Calculated properties

revTPSS predicts that AlGa$_{2}$InO$_{6}$ (R3) (+1.2% equibiaxial strain in (0001)) (remark: doubtful) has a hole mass (harmonic mean over directions) of 1.653 m_e.
PBEsol predicts that a 2D sheet of In$_{6}$Se$_{5}$S (+2% uniaxial strain along the shortest lattice vector) (remark: doubtful) has a hole mass (harmonic mean over directions) of 3.673 m_e.